Computed values

the aqueous cleavage of the Si-O bond of SiF3-OSO2OH (a cluster model of SiO2 in sulfuric acid) by acid hydrolysis with H3O⁺, 3 further explicit waters, etchant at 1 mol/L, associative path
functional: ωB97M-V/SMD//B3LYP-D4
remark: this method missed its lab check; no saddle was found, so a constrained structure stands in for it; probably too high, as the hydronium must stay beside the bond
Gibbs free energy of TS2 (Si–O bond formation) relative to the separated reactants at 25 °C: 17.2 kJ/mol